First-principles data

tetragonal (P42/nmc) ZrO2 with La on 12.5% of the cation sites, Ti on 6.25% of the cation sites and compensating vacancies on 3.12% of the O sites, stress-free, one quasi-random Zr26La4Ti2O62 cell by HSE06 on r²SCAN+rVV10 geometries (remark: the same calculation in r2SCAN+rVV10 missed its lab check; the polar phase is strongly distorted; the tetragonal cell is distorted, and is tetragonal only on average) => relative energy (polar Pca2_1 phase = 0) -30.6 meV per formula unit
Lu-doped tetragonal (P42/nmc) HfO2 with Lu on 12.5% of cation sites and compensating vacancies on 3.12% of O sites, cell and ions relaxed to zero stress, single Hf28Lu4O62 SQS cell by HSE06 on r²SCAN+rVV10 geometries (remark: the same calculation in r2SCAN+rVV10 missed its lab check) => relative energy (polar Pca2_1 phase = 0) 4.4 meV per formula unit